According to DFT-r2SCAN, Al1 Ga4 In1 N6 (space group Cmmm) (+1.6% uniaxial strain along [001]) has a softest optical mode frequency at q = 0 (negative if unstable) of -110.4 cm^-1.